B₂Mo₅Si (space group I4/mcm, #140), at 10 GPa by WC -> calculated band gap 0.0 eV; vs expt.: B2Mo5Si (B2Mo5Si type (T2 phase), I4/mcm) at ambient pressure: band gap 0 eV (a metal, no gap)
cubic Cl₃CsPb, (111) biaxial strain, ε = +0.8% by GW (G0W0@PBE) -> calculated band gap 3.2 eV